Calculated properties

We ran optB88-vdW on hexagonal boron nitride ([0001] axis strained uniaxially by +3%) and found that its effective mass of electrons is 0.54 m₀.
When α-magnesium orthosilicate ([100] axis strained uniaxially by +1.6%) is calculated with DFT-PBEsol, the effective mass of electrons is 0.41 m₀.
When ordered ZrS$_{0.25}$Se$_{1.75}$ (C2, #5) is calculated with TPSS, the effective mass of electrons is 0.98 m₀.
We ran rev-vdW-DF2 on MgSnO$_{2}$ (P4mm, #99) (remark: doubtful) and found that its effective mass of electrons is 0.53 m₀.
We ran DFT (r2SCAN) on TiWO$_{5}$ (I4mm, #107) and found that its effective mass of electrons is 0.41 m₀.
We ran DFT (r2SCAN) on SnGe2SiO8 (Imm2) (at 4 GPa) and found that its effective mass of electrons is 0.29 m₀.
When a freestanding sheet of ordered W$_{0.5}$Mo$_{0.5}$Se$_{2}$ is calculated with DFT-PBEsol (remark: doubtful), the effective mass of electrons is 0.50 m₀.
When SnGeBi$_{2}$Te$_{5}$ (P1, #1) (ordered P1 structure with 56% unlike-atom pairs) is calculated with DFT-PBE (remark: doubtful: the gap is so narrow that the bands may be inverted), the effective mass of electrons is 0.11 m₀.